Simulation summary

With r²SCAN, we obtain for monoclinic Bi2RuO5 (space group #14) an electron effective mass at 5° from the normal to the bc plane of 3.1 m0, an effective mass m_n* for electrons 5° away from the c axis of 7.1 m0 and a m_e*[010] of 28 m0. Calculations on monoclinic Ba3Sb2(PO4)4 (space group #15) with r2SCAN shifted to the HSE06 gap yield a refractive index at 589 nm nearly normal to the bc plane of 1.76, a refractive index at 589 nm at 7° to the c axis of 1.80 and a refractive index n_b at 589 nm of 1.81. Calculations on tetragonal CrMn2SbN (space group #123) with r²SCAN yield a CIELAB lightness of 78, an a* (CIELAB colour) of 0.00, a yellowness (b*) of 5 and a C*_ab of 5. With r2SCAN+rVV10, we obtain for tetragonal Tl2NbOCl5 (space group #107) an ab-plane hole mass of 2.6 m0 and a hole eff. mass (c direction) of 2.0 m0. Calculations on trigonal Y2ScP3 (space group #164) with r²SCAN yield an electronic DOS at the Fermi energy of 0.085 per eV per atom. With r2SCAN+U, we obtain for monoclinic Na2LiMnF6 (space group #14) an atomic volume of 11.1 A^3/atom. Calculations on rhombohedral Sc4MgPdZn2 (space group #166) with r²SCAN yield a zz component of the Mg electric-field-gradient tensor in its principal axis system of -0.60 ×10²¹ V/m², an EFG asymmetry (Mg) of 0.00, an abs(C_Q) for Mg of 2.88 MHz, a highest zero-field quadrupole resonance frequency of the Mg nuclei of 0.865 MHz, a zz component of the Pd electric-field-gradient tensor in its principal axis system of 5.30 ×10²¹ V/m² and an EFG asymmetry (Pd) of 0.00. Calculations on triclinic C16H11Cl2NO4 (space group #2) with r2SCAN+rVV10 yield a ΔE(VB1–VB2) of 0.18 eV. With r²SCAN, we obtain for SrRhAl4 (space group Pmma) an ε_2^inter(0.5 eV) of 21, an ε_2^inter(0.75 eV) of 12, an ε_2^inter(1 eV) of 10, an ε_2^inter(1.25 eV) of 13, an ε_2^inter(1.5 eV) of 21 and an ε_2^inter(2 eV) of 26. With r²SCAN, we obtain for orthorhombic Rb3RhO3 (space group #63) a hole eff. mass (c direction) of 2.9 m0, an a-axis hole mass m_h,a of 22 m0 and a m*_h,b of 34 m0. Calculations on Y2Co2Sn (space group C2/c) with r²SCAN yield a magnetic moment of 0.00 μB per atom. With r2SCAN+U+rVV10, we obtain for K3Ag2MnBr9 (space group P-3m1) a magnetic moment of 0.00 μB per atom.